First-principles data

| crystal | space group | theory | remark | result |
|---|---|---|---|---|
| delta-SnAu | P63/mmc | PET-MAD-S 1.6 (machine-learned potential) | without LO-TO splitting | highest-frequency Γ mode without LO–TO splitting 160 cm-1 |
| AlInO3 | P63/mmc | MACE-MPA-0+D3(BJ) (machine-learned potential) | - | wavenumber of the lowest-lying optical phonon at the Brillouin zone centre (negative if imaginary) 92.55 cm-1 |